According to r2SCAN meta-GGA, CFNaO3Zn (space group P-6m2, hexagonal) (at 6 gigapascals) has a dilatation ΔV/V of -5.764 %. At the GGA-PBEsol level, Sr2TiSnO6 (space group P4/mmm) (at 7.5 GPa) shows a dilatation ΔV/V of -3.942 %. According to GGA-PBEsol, CuInNi (space group P3m1, trigonal) (at 10 gigapascals) has a dilatation ΔV/V of -6.098 %. At the r2SCAN meta-GGA level, PtRu9 (space group P-6m2, hexagonal) (at 1.5 gigapascals) shows a dilatation ΔV/V of -0.455 %. According to GGA-PBEsol, Br2N2Sr2Ti (space group I4/mmm, tetragonal) (at 5 gigapascals) has a dilatation ΔV/V of -8.660 %. According to GGA-PBEsol, Na2Ba2H3F3 (space group P-4m2) (at 3 GPa) has a dilatation ΔV/V of -5.886 %. According to PBE+D3(BJ), ordered HfS1.5Se0.5 (space group P3m1, trigonal) (at 4 gigapascals) has a dilatation ΔV/V of -7.880 %. At the GGA-PBE level, NiAu2InSn (space group P3m1) (at 4.5 GPa) shows a dilatation ΔV/V of -4.973 %. According to GGA-PBEsol, La2NiSiS6 (space group P4/mmm) (at 5 GPa) has a dilatation ΔV/V of -4.437 %. According to GGA-PBEsol, HfO4V (space group P4/mmm, tetragonal) (at 12 gigapascals) has a dilatation ΔV/V of -3.981 %. At the PBE+D3(BJ) level, MgO2Sn (space group P4mm, tetragonal) (at 4 gigapascals) shows a dilatation ΔV/V of -12.32 %. At the r2SCAN meta-GGA level, GeSSnTe (space group P4/mmm, tetragonal) (at 1 gigapascals) shows a dilatation ΔV/V of -1.794 %. At the r2SCAN+rVV10 level, CdPbSe2 (space group P4mm, tetragonal) (at 1 gigapascals) shows a dilatation ΔV/V of -3.382 %. At the GGA-PBEsol level, Ag2AlCo (space group P4/mmm, tetragonal) (at 6 gigapascals) shows a dilatation ΔV/V of -3.616 %. According to PBE+D3(BJ), S4SnTi (space group P3m1, trigonal) (at 0.5 gigapascals) has a dilatation ΔV/V of -1.406 %. At the GGA-PBE level, O2Si (space group P6_222, hexagonal) (at 6 gigapascals) shows a dilatation ΔV/V of -4.259 %. At the r2SCAN meta-GGA level, CuCdGaO3 (space group P3m1) (at 8 GPa) shows a dilatation ΔV/V of -4.744 %. According to GGA-PBE, Cu2MgO4 (space group I4_1/a, tetragonal) (at 6 gigapascals) has a dilatation ΔV/V of -4.141 %. At the GGA-PBEsol level, HfRuMoN3 (space group I4mm) (at 8 GPa) shows a dilatation ΔV/V of -3.201 %. According to GGA-PBEsol, CoRuSi4 (space group R-3m, rhombohedral) (at 20 gigapascals) has a dilatation ΔV/V of -8.396 %. According to GGA-PBE, GeBiSbTe4 (space group I-4m2) (at 2 GPa) has a dilatation ΔV/V of -4.513 %. According to GGA-PBE, MoN2Nb (space group P3m1, trigonal) (at 2 gigapascals) has a dilatation ΔV/V of -0.908 %. According to GGA-PBEsol, ordered Mg0.5Zn0.5O (space group P-4m2, tetragonal) (at 10 gigapascals) has a dilatation ΔV/V of -6.388 %. At the GGA-PBE level, O6ScSr2V (space group P4/mmm, tetragonal) (at 6 gigapascals) shows a dilatation ΔV/V of -3.771 %. According to GGA-PBEsol, ordered Rb0.5Li0.5Au (space group P4/mmm, tetragonal) (at 2 gigapascals) has a dilatation ΔV/V of -5.794 %. According to r2SCAN meta-GGA, C2Na2Pd (space group P-3m1, trigonal) (at 2.5 gigapascals) has a dilatation ΔV/V of -5.807 %. According to PBE+D3(BJ), ReSTe (space group R3m) (at 6 GPa) has a dilatation ΔV/V of -7.507 %. At the r2SCAN meta-GGA level, Ba2BiO6Ta (space group P4/mmm, tetragonal) (at 7.5 gigapascals) shows a dilatation ΔV/V of -5.031 %. At the GGA-PBEsol level, Pb2HfSnO6 (space group P4/mmm) (at 8 GPa) shows a dilatation ΔV/V of -4.120 %. According to GGA-PBEsol, N2SnZn (space group R3m, rhombohedral) (at 6 gigapascals) has a dilatation ΔV/V of -3.814 %. According to GGA-PBE, ScAl3B2N6 (space group P3m1) (at 4 GPa) has a dilatation ΔV/V of -1.925 %. At the GGA-PBE level, MnSe (space group R-3m, rhombohedral) (at 6 gigapascals) shows a dilatation ΔV/V of -7.422 %.